Computed values

amorphous HfO2 with 6.7 OH per nm², reaction O-H* + Hf(NMe2)4 → O-Hf(NMe2)3* + HNMe2 (Hf(NMe2)4 = tetrakis(dimethylamido)hafnium) at a full inhibitor layer of benzoic acid (bound by PhCOOH + OH* → C7H5O2* + H2O; 5.0 per nm²), less one molecule per cell,, 1.19 nm² cell; rev-vdW-DF2//r2SCAN+rVV10 (remark: not checked against measurements; a surface atom is drawn up, over an unknown barrier; includes a rearrangement of the surface; one patch of a glass that a learned potential made; other bonds change too; the inhibitors move aside, over an unknown barrier); reaction energy including product desorption, relative to the separated reactants 0.75 eV